Simulation summary

SiOCN glass (H atomic fraction 11%, model stoichiometry Si40O40N18C10H14), one Xe atom, at one cell's bottleneck, in a ring of 7 Si, 2 N and 5 O atoms, centred 1.79 Å from the nearest atom of the undisturbed glass, closest contact Xe to O 2.66 Å by r²SCAN+rVV10 (remark: not checked against measurements; the glass is a bond-switching model) -> Ea for permeation (highest transition state on the easiest route through the glass vs. the free gas) 4.71 eV, diffusion barrier (highest point on the lowest-barrier path through the glass, relative to the lowest-energy site) 5.16 eV, ΔE_ZPE for the barrier to permeation 0.02 eV